Simulation summary

TaSiC₂ (P3m1, #156) | MS2 | density of states N(E) averaged over approximately EF ± 0.4 eV 0.400 states/eV per atom
ZrTiH₄ (C2/m, #12) | GGA-PBEsol | density of states N(E) averaged over approximately EF ± 0.4 eV 0.335 states/eV per atom
Y₂Pt₂SnGe (P4̄m2, #115) | SCAN | density of states N(E) averaged over approximately EF ± 0.4 eV 0.859 states/eV per atom | excess enthalpy over a mechanical mixture of F4̄3m YPtSn and F4̄3m YPtGe 13.84 meV/atom
CaMgSnPBr3 (Pmmm) | r²SCAN | density of states N(E) averaged over approximately EF ± 0.4 eV 0.092 states/eV per atom | highest Gamma-point phonon wavenumber of the calculated cell 235.5 cm^-1
Al₅BN₄P₂ (P3m1, #156), S-for-P substitution (SP) (3-fold site), 1/8 substitution | PBE+D3 | density of states N(E) averaged over approximately EF ± 0.4 eV 0.158 states/eV per atom
WMoTe₄ (Pm, #6) | optB88-vdW | density of states N(E) averaged over approximately EF ± 0.4 eV 0.334 states/eV per atom
AuAg (R-3m), neutral Au-on-Ag antisite, 32-atom cell | LDA | density of states N(E) averaged over approximately EF ± 0.4 eV 0.277 states/eV per atom
Nb₂S₃Te (Pmn2₁, #31) | vdW-DF-cx | density of states N(E) averaged over approximately EF ± 0.4 eV 0.666 states/eV per atom
NbMoS₂Se₂ (P6̄m2, #187), neutral Mo vacancy defect (VMo), cell size N_atoms = 24 | optB88-vdW | density of states N(E) averaged over approximately EF ± 0.4 eV 0.706 states/eV per atom
CdPd₇Si₄ (Cm, #8), middle pair | r²SCAN (remark: doubtful: the cells may differ in a second way, such as a distortion that only some of them made, so their differences needn't come from the stated change) | density of states N(E) averaged over approximately EF ± 0.4 eV 0.291 states/eV per atom | energy change ΔE on forming the pair from isolated defects -0.884 eV
GaB₃N₂P₂ (Cm, #8) | r²SCAN | density of states N(E) averaged over approximately EF ± 0.4 eV 0.091 states/eV per atom
Ta₂NbPC₂ (Pm, #6) | WC | density of states N(E) averaged over approximately EF ± 0.4 eV 0.558 states/eV per atom